{"compound": "rock-salt ScN", "space_group": "Fm-3m", "system": "(001) surface, 4.5 Å film", "method": "r²SCAN+D3(BJ)", "surface energy γ [J/m^2]": 1.64}